First-principles data

SCAN+rVV10 gives LiP3O8 in C2/m (remark: doubtful: it relaxed to a cell whose proportions differ from the given one's by over 8%) an onset of strong absorption (10 per μm) of 7.224 eV, a reflectance at 589 nm of 6.353 %, a refractive index at 589 nm of 1.674, an extinction coefficient at 589 nm of 0.000, a refractive index at 193 nm of 1.902 and an extinction coefficient at 193 nm of 0.065.